Computed values

Sr2YN2 (space group R-3m)
functional: r2SCAN+rVV10
sliding energy barrier: 0.44 meV Å⁻²
interlayer sliding barrier (at the harder gap if there are two): 0.44 meV Å⁻²

rhombohedral As2Te3
functional: r2SCAN+rVV10
sliding energy barrier: 2.46 meV Å⁻²

K8H3O (space group No. 166)
functional: r2SCAN+rVV10
sliding energy barrier: 0.19 meV Å⁻²
interlayer sliding barrier (at the harder gap if there are two): 0.19 meV Å⁻²

tetragonal BiOI
functional: r2SCAN+rVV10
sliding energy barrier: 5.23 meV Å⁻²
interlayer sliding barrier (at the harder gap if there are two): 5.23 meV Å⁻²

WMoSe4 (space group No. 6)
functional: r2SCAN+rVV10
sliding energy barrier: 1.73 meV Å⁻²
interlayer sliding barrier (at the harder gap if there are two): 1.73 meV Å⁻²

HfSiTe (space group P-3m1)
functional: r2SCAN+D4
sliding energy barrier: 1.65 meV Å⁻²
interlayer sliding barrier (at the harder gap if there are two): 1.65 meV Å⁻²

r-BN
functional: r2SCAN+rVV10
sliding energy barrier: 0.97 meV Å⁻²
interlayer sliding barrier (at the harder gap if there are two): 0.97 meV Å⁻²

Cr3Nb5Se20 (space group No. 6)
functional: r2SCAN+rVV10
sliding energy barrier: 5.10 meV Å⁻²
interlayer sliding barrier (at the harder gap if there are two): 5.10 meV Å⁻²